According to PBE0, Cu substituting for Mg in BaMg2FeH8 (space group P-3m1) (1 in 6) has a theoretical energy gap between occupied and unoccupied states of 1.992 eV, a net spin magnetic moment per cell of 1 μ_B and a largest local magnetic moment (spin contribution) of 0.435 μ_B.
According to r2SCAN+D4, a neutral Ga-on-In antisite (site 1 of 3) in In5Ga2As7 (space group I-4m2) (28-atom cell) has a theoretical energy gap between occupied and unoccupied states of 0.136 eV.
At the HSE06 level, P_N (site 4 of 5) in Al2InN4Sc (space group R-3m) (P doping level: 12.5%) shows a theoretical energy gap between occupied and unoccupied states of 0.000 eV.
According to rVV10, neutral In_Ga (next to 1 In and 3 Se) in Ga2In2SeTe3 (space group P3m1) (32 atoms/cell) has a theoretical energy gap between occupied and unoccupied states of 0.086 eV.